Computed values

polar Pca2₁ phase of HfO2 with 6.25 cat.% Sc and compensating vacancies on 1.56% of O sites, film orientation (001), biaxial strain -2%, one Hf30Sc2O63 SQS, switching path: uniform, via tetragonal / r2SCAN+rVV10 / mean travel of the anions relative to the cations: 0.568 Å / effective charge of an anion over its travel: -2.02 e